According to r²SCAN+rVV10 with HSE06 band edges, the CuAlS$_{2}$(110) (I$\bar{4}$2d)/InP(110) (F$\bar{4}$3m) heterojunction has a valence band step from InP to CuAlS$_{2}$ of -0.119 eV and a conduction band step from InP to CuAlS$_{2}$ of 1.63 eV. According to r²SCAN+rVV10 with HSE06 band edges, the Ba$_{2}$OTe(001) (P4/nmm)/Si(100) (Fd$\bar{3}$m) heterojunction has a valence band step from Si to Ba$_{2}$OTe of -1.44 eV and a conduction band step from Si to Ba$_{2}$OTe of -0.139 eV. According to r²SCAN+rVV10 with HSE06 band edges, the KLuS$_{2}$(0001) (R$\bar{3}$m)/CuAlSe$_{2}$(101) (I$\bar{4}$2d) heterojunction, fit 2 has a valence band step from CuAlSe$_{2}$ to KLuS$_{2}$ of 1.59 eV and a conduction band step from CuAlSe$_{2}$ to KLuS$_{2}$ of 2.57 eV. At the r²SCAN+rVV10 with HSE06 band edges level, I-42d CuGaSe2(101) on R3m BaTiO3(11-20), fit 2 shows a valence band step from BaTiO$_{3}$ to CuGaSe$_{2}$ of 2.44 eV and a conduction band step from BaTiO$_{3}$ to CuGaSe$_{2}$ of 0.133 eV.